{"formula": "wurtzite-structure BeO with 16.7% of its cation sites occupied by Zn", "case": "zero pressure, one Be40Zn8O48 SQS", "xc": "r2SCAN+rVV10", "average Bader charge per Be atom [e]": 1.76, "average Bader charge per Zn atom [e]": 1.29, "average Bader charge per O atom [e]": -1.68}